Q: What does rMS-RPBEl give for Ti₂CdAu intermetallic in P4mm, tetragonal (m/n superlattice, m = 1, n = 1)?
A: The calculated band gap is 0.00 eV.

Task: estimate the vdW-DF2 result for RhSbS in P2₁3, cubic (remark: doubtful).
Answer: m_e* 2.43 m_e

Q: What does r²SCAN give for Ti₂NbMo₃ intermetallic in C2/m, monoclinic?
A: The mean interatomic distance between titanium and its 14 nearest neighbouring atoms is 2.962 angstrom.

Q: What does r²SCAN give for Si in P4₃2₁2, tetragonal?
A: The median ħω of optical transitions is 3.232 eV.